DFT results

formula, space group, method, wavelength (dip in reflectance) [nm], reflectance (dip in reflectance) [%]
cubic intermetallic ScTaRuIr, "F-43m, cubic", r²SCAN, 720, 45